At the r2SCAN+D3(BJ) level, strontium selenide (Sr<sub>2</sub>Se<sub>3</sub>) (P-1, triclinic) shows a cell volume per atom of 29.7 Å³/atom. According to DFT-PBEsol, Cr8Al (I4/mmm) has an electronic density of states near the Fermi level (within about 0.2 eV) of 0.728 states/eV per atom. According to DFT-PBEsol, plutonium bismuth nitride (Pu<sub>4</sub>BiN<sub>3</sub>) (Pm-3m, cubic) has a c<sub>44</sub> of 42.29 GPa, a Voigt-Reuss-Hill Poisson ratio ν<sub>VRH</sub> of 0.260, an isotropic aggregate V<sub>P</sub> of 3.858 km/s, a transverse wave speed c<sub>T</sub> in a polycrystalline solid of 2.196 km/s and an elastic Debye temperature θ<sub>D</sub> of 269.3 K. At the DFT (LDA) level, ordered Ta<sub>0.25</sub>Nb<sub>0.75</sub>C (Pm-3m, cubic) shows a ΔH<sub>f</sub> of -0.65 eV/atom. According to DFT-PBEsol, Co3Ni (Pm-3m) (at 8 GPa) has a net spin moment of 1.37 μ_B/atom. According to MS0, NiCo4 (I4/mmm) (on the lattice of NiCu4) has an electronic density of states near the Fermi level (within about 0.2 eV) of 0.740 states/eV per atom, a spin polarization ratio near the Fermi energy of -57.01 % and a largest local magnetic moment (spin contribution) of 1.794 μB. According to rev-vdW-DF2, YOBr (yttrium oxide bromide) (R-3m, rhombohedral) (on the lattice of YOCl) has a B<sub>0</sub> of 80 GPa. According to SevenNet-0 (machine-learned potential), Al2AgCu4 (R3m) has a Hill shear modulus of 28.52 GPa, an aggregate Young's modulus Y (VRH) of 78.75 GPa, a c<sub>11</sub> of 148.4 GPa, a c<sub>12</sub> of 95.49 GPa, a c<sub>13</sub> of 77.62 GPa and a c<sub>33</sub> of 191.1 GPa. According to DFT-HSE06, strontium molybdenum sulfide (SrMoS<sub>4</sub>) (I4<sub>1</sub>/amd, tetragonal) (+3% biaxial strain in the (001) plane) has a calculated smallest valence-to-conduction band gap at the same k-point of 2.029 eV, a m<sub>h</sub>* (harmonic average over directions) of 1.899 m0, an energy relative to the unstrained structure of 5.109 meV atom⁻¹ and an average in-plane stress (σ<sub>xx</sub> + σ<sub>yy</sub>)/2 (tensile > 0) of 0.955 GPa. At the rVV10 level, COS (R3m) (at 0.5 GPa) shows a cell volume per atom of 19.2 Å³/atom. At the SOGGA11 level, CCl<sub>3</sub>F<sub>3</sub>Ge (C2/m, monoclinic) (remark: doubtful) shows a m<sub>h</sub>* (harmonic average over directions) of 4.593 m0. According to DFT-r2SCAN, BaGaGeF (P4/nmm) has a ΔH<sub>f</sub> of -1.86 eV/atom. According to r2SCAN+D3(BJ), Ga<sub>2</sub>AlN<sub>2</sub>Sb (P6<sub>3</sub>mc, hexagonal) (at 0.5 GPa) has a cell volume per atom of 16.0 Å³/atom. At the DFT-r2SCAN level, TaNb2MoCo8 (P3m1) (at 5 GPa) (remark: doubtful) shows a net spin moment of 1.18 μ_B/atom. According to PET-MAD-S 1.6 (machine-learned potential), lutetium bismuth oxide (LuBiO<sub>4</sub>) (P2<sub>1</sub>/c, monoclinic) (-0.5% uniaxial strain along [001]) has an energy relative to the unstrained structure of 0.192 meV atom⁻¹ and a longitudinal stress in uniaxial tension (+) or compression (−) of -0.959 GPa. According to MS-B86bl, Al<sub>5</sub>N<sub>3</sub>As<sub>2</sub> (I4/mmm, tetragonal) (remark: doubtful: it includes the strain energy of another functional's geometry) has a ΔH<sub>f</sub> of -0.17 eV/atom.